Computed values

Compound; Case; Theory; Remark; Result
a C dangling bond (backed by three Si) near the interface of SiO2 on the polar faces of 4H-SiC; 0.8 Å into the 4H-SiC from interface 2, the C face, (000-1), of 4H-SiC against SiO2, total charge 0, reaction: C-F + H2O → C-OH + HF; HSE06 hybrid DFT; "one path at one site in one model; the reactants have a lower arrangement; not checked against measurements"; "Ea (forward) 3.70 eV; reaction energy (negative = exothermic) -0.18 eV"
undercoordinated Si atom with three O neighbours near the interface in model 3 of SiO2 on Si(001); 3.6 Å into the amorphous SiO2 from interface 2, total charge 0, reaction: Si• + HCl → Si-Cl + H; HSE06 hybrid DFT; "one path at one site in one model; the released atom ends up bonded, not free; not checked against measurements"; Ea (forward) 0.42 eV
a regular Si-Si bond near the interface of SiO2 on Si0.75Ge0.25(001) strained to Si; 1.6 Å into the Si0.75Ge0.25 from interface 1, total charge 0, reaction: Si-Si + NH3 → Si-NH2 + H-Si; HISS; "one path at one site in one model; the bonds that change differ from those named; the start differs between HSE06 and r2SCAN; not checked against measurements"; "Ea (forward) 2.77 eV; reaction energy (negative = exothermic) 0.87 eV"
O vacancy near the amorphous SiO2/amorphous InGaZnO4 interface; 0.8 Å into the amorphous InGaZnO4 from interface 1, total charge 0, reaction: among the atoms of the O vacancy + H2, a step that breaks Ga-H, In-O, In-O, In-Si and O-H and forms Ga-H, In-O, In-O and Si-H; RPBE; "one path at one site in one model; a more direct path may be much lower; not checked against measurements"; "Ea (forward) 1.14 eV; reverse reaction barrier 1.24 eV"
a Ga dangling bond (backed by two As and one O) near the interface of Al2O3 on cation-terminated In0.5Ga0.5As(001); 0.5 Å into the In0.5Ga0.5As from interface 1, the upper cation-terminated (001) face of In0.5Ga0.5As against Al2O3, total charge 0, reaction: Ga• + H2O → Ga-OH + H; LC-ωPBE; "one path at one site in one model; the dangling bond's spin starts on another atom; the released atom ends up bonded, not free; the reactants have a lower arrangement; not checked against measurements"; Ea (forward) 0.96 eV
near-interface Si dangling bond with three N back-bonds at Si3N4 on both polar faces of GaN; 1.0 Å into the amorphous Si3N4 from interface 2, the N face, (000-1), of GaN against Si3N4, total charge 0, reaction: Si• + HF → Si-F + H; LC-ωPBE; "one path at one site in one model; the released atom ends up bonded, not free; not checked against measurements"; Ea (forward) 0.27 eV
N vacancy near the interface of a Si3N4 layer on the polar faces of Al0.25Ga0.75N; 1.5 Å into the amorphous Si3N4 from interface 1, the metal face, (0001), of Al0.25Ga0.75N against Si3N4, total charge +2, reaction: H in the N vacancy → the vacancy + H on a nearby anion; HSE06 hybrid DFT; "one path at one site in one model; not checked against measurements"; "Ea (forward) 1.53 eV; reverse reaction barrier 2.40 eV; reaction energy (negative = exothermic) -0.87 eV"